According to optB88-vdW//rev-vdW-DF2, adsorbed Mo(c-CCHCHCHCH)(CO)2(NO) on Mo(321) (remark: the same calculation in rev-vdW-DF2 missed its lab check) has a formation energy (against Mo(s), CH4(g), H2O(g), NH3(g) and H2(g)) of 5.72 eV.
At the a collision-limit estimate on ωB97M(2)//PBE0-D3(BJ) level, the gas-phase reaction SiCl(OH)3 → SiCl(OH)2 + OH (remark: not checked against measurements) shows a log10 of an upper bound on the high-pressure rate constant in s⁻¹ (200 °C) of -43.8, a log10 of an upper bound on the high-pressure rate constant in s⁻¹ (300 °C) of -32.9 and a log10 of an upper bound on the high-pressure rate constant in s⁻¹ (400 °C) of -25.3.
According to r2SCAN-D4//ωB97X-D3(BJ), gaseous ZrCl2 (name: zirconium dichloride) (remark: the singlet is spin-contaminated, so the true gap is probably about twice this) has an electronic energy of the singlet relative to the triplet of 0.17 eV.
At the LAK ΔSCF on r2SCAN geometries level, a Zn atom (neighbours O at 1.97, 1.98, 2.11 and 2.31 Å; H at 1.74 Å; nearest metal Ga at 2.78 Å; 1.74 Å from the defect) at an O vacancy holding one H (charge +1; as H on metal; the missing O was bonded to 1 In and 2 Zn; nearest metals Zn at 1.8 Å, In at 2.2 Å, Zn at 2.9 Å, Ga at 3.1 Å and Ga at 3.2 Å) in InGaZnO4 (amorphous, low density, 5.24 g/cm³) (remark: not checked against measurements; a learned potential made the glass; without the cell's charged background, about 0.2 eV higher per unit of positive charge) shows a core-level Zn 2p binding-energy shift (relative to its element's mean in the defect-free film) of 0.29 eV.
According to HSE06 ΔSCF on r2SCAN+rVV10 geometries, a surface O atom (bonded to 2 Hf, and to Hf of the adsorbate; 0.6 Å below the adsorbate-free surface's top heavy atom) beside the adsorbed product of the step (O)2Hf(NMe2)2* + H2O → (O)2Hf(NMe2)(OH)* + HNMe2 (earlier: Hf(NMe2)4 binds at O-H and loses NMe2 as HNMe2, then the grafted group loses NMe2 as HNMe2 to another O-H) on hydroxylated (-111) surface of monoclinic HfO2 with 2.3 terminal and 2.3 bridging OH groups per nm² (at a coverage of 0.76/nm²) (remark: its lab check passed, but had no case like this; the product may have lower forms) has a core-level O 1s binding energy (from the vacuum level of the adsorbate-free surface, calibrated to one measured line) of 535.32 eV and a core-level O 1s binding-energy shift (relative to the substrate's own line) of 0.12 eV.
According to TASK on r2SCAN geometries, Ge (Fd-3m) with Al on 1.85% of the Ge sites (8.1×10²⁰ cm⁻³) (periodic array of neutral dopants, at the undoped r2SCAN lattice, no spin-orbit coupling, conduction band edge taken at L) (remark: not checked against measurements) has a Fermi level below the valence band edge (undoped host with as many holes in jellium) of 0.400 eV.
At the r2SCAN meta-GGA level, a Ga atom (bonded to 4 O; 2.65 Å from the defect) at an O vacancy (charge +2; the missing O was bonded to 2 In and 1 Ga; nearest metals In at 2.2 Å, Ga at 2.7 Å, Zn at 2.7 Å, In at 2.7 Å and Zn at 3.0 Å) in amorphous indium gallium zinc oxide with an atomic ratio of In:Ga:Zn = 2:1:1 (remark: such values missed their lab check; a learned potential made the glass) shows a quadrupole coupling C_Q of ⁷¹Ga of -27.6 MHz and a field-gradient asymmetry η of 0.88.
According to r2SCAN meta-GGA, a Sb atom occupying a Hf lattice site in HfSiO4 (I4_1/amd) (charge state -1) (remark: such values missed their lab check; the frozen core may make Si's shifts 10 to 20% too large) has an initial-state Si 2p binding-energy shift from the perfect crystal (mean over 2 atoms 3.0 Å from the defect's centre) of -0.47 eV and an initial-state Si 2p binding-energy shift from the perfect crystal (one atom 3.7 Å from the defect's centre) of -0.39 eV.